First-principles data

Within DFT-PBEsol, the (010) monoclinic IrSbP surface (space group P2$_{1}$/c) (slab thickness = 6.2 Å) is found to have a calculated direct gap E$_{g}$,dir of 0.552 eV.
Within HSEsol, the (100) tetragonal RhNi surface (space group I4$_{1}$/amd) (slab thickness = 3.6 Å) is found to have a net magnetic moment μ of 1.10 μB per atom.
Sb substituting for Sn in Nb6FeSn (space group Pm-3) (1 in 4) was studied in PBEsol+DMFT, where its maximum dynamically screened moment of a d shell in the paramagnetic state equals 0.991 μ_B and its largest instantaneous d-electron local moment equals 2.150 μ_B.
Within vdW-DF3-opt2, the (001) tetragonal Zr$_{8}$Cu surface (space group I4/mmm) (slab thickness = 8.4 Å) is found to have a work function φ of 3.85 eV.
The neutral Hf vacancy in cubic HfRh$_{3}$B (space group Pm-3m) (periodic cell with 35 atoms) was studied in DFT (LDA) (remark: doubtful), where its total spin magnetic moment of the cell equals 0.000 μ_B.
Within DFT-HSE06, a Sb-on-Te substitution (site 3 of 6) in trigonal Mg$_{2}$BeCd$_{3}$Te$_{6}$ (space group P3m1) (doped with 4.17% antimony) (remark: doubtful: the run may have ended in a false, metastable or unconverged electronic or spin state) is found to have a calculated largest energy gap near the Fermi level of 1.722 eV, a total spin magnetic moment of the cell of 0.000 μ_B and a highest spin magnetic moment among all atomic sites of 0.000 μ_B.
An As-on-Nb substitution in δ′-niobium nitride (1 in every 24 substituted) was studied in mBEEF, where its density of states within about 0.4 eV of the Fermi energy equals 0.208 states/eV per atom.
Within DFT-HSE06, the (110) surface of Hf2TaMoSi2 (space group Pmc21) (9.7 Å film) (remark: doubtful: it includes the strain energy of another functional's geometry) is found to have a γ$_{surf}$ of 3.09 J m-2.